First-principles data

crystal	symmetry	system	measured	functional	remark	result
monoclinic Mg2CdC3N6	C2/m	-	-	PET-OMat-S (machine-learned potential)	-	B0 90 GPa
tetragonal ordered W0.5Mo0.5Ge0.5Si1.5 (1 1 0)	P4mm	9.2 Å slab	-	PBE	-	specific surface energy 2.03 J m-2
trigonal TlAlPAs	P3m1	neutral vacancy on the Tl sublattice, 36-atom supercell, elemental reference states	-	PBE	doubtful: it includes the strain energy of another functional's geometry	formation energy E_f 0.39 eV
orthorhombic RbYOS	Pmm2	P at the S position, 1 out of 8	-	PBEsol	-	a-axis length 3.697 Å; unit-cell parameter b 4.376 Å; cell parameter along the c axis 6.869 Å; average distance from the dopant site to its 2 nearest neighbors 2.697 Å; ΔV/V (per-atom volumes) 0.500 %
orthorhombic ordered ZnS0.75Se0.25	Pmm2	-	-	PBEsol	doubtful	directionally averaged hole effective mass (harmonic mean) 0.329 m_e
monoclinic Ga2BP3	Cc	-	-	optB88-vdW	-	calculated maximum bandgap in the neighbourhood of the Fermi energy 1.138 eV; calculated E_LUMO − E_HOMO 1.138 eV
Na4BrCl3	Pm-3m	-	-	PBEsol+D3(BJ)	-	B0 28 GPa
orthorhombic BiOBr (bismuth oxybromide)	Pnma	-	-	PBEsol	-	conduction-band effective mass 0.58 m_e
orthorhombic HfC (hafnium carbide)	Immm	-	-	MACE-MPA-0 (machine-learned potential)	-	volume 12.6 Å³/atom
tetragonal NaAgCl2	P4/mmm	-	-	HSE06@PBE	-	calculated lowest direct band-gap energy E_dir 4.797 eV
monoclinic CoFe	P2_1/m	-	CoFe (Pm-3m): saturation moment per atom 2.4 μB (nearly complete atomic order)	PBE	-	magnetization M 2.22 Bohr magnetons per atom
monoclinic SnPt2S2Se4	C2	nanosheet, 1-layer	-	rev-vdW-DF2	-	directionally averaged hole effective mass (harmonic mean) 0.945 m_e
FeRu3	-	thin film exposing the (0001) face, thickness t ≈ 8 Å	-	PBEsol	doubtful	mean density of states in a window of roughly ±0.2 eV centred on EF 1.327 states/eV per atom
orthorhombic ordered K0.5Li0.5AuS (0 1 0)	Amm2	5.9 Å slab	-	PBE	doubtful: the cells may differ in a second way, such as a distortion that only some of them made, so their differences needn't come from the stated change	ionization potential (IP) 4.70 eV
ScAlN2	R-3m	Ga substituting for Al, 1 in 7	-	PET-OMAD-S (machine-learned potential)	-	energy of substitution 2.28 eV
cubic LiIn	Pm-3m	neutral vacancy on the In sublattice, In-rich limit, 32-atom supercell	-	r2SCAN	-	formation energy E_f 0.89 eV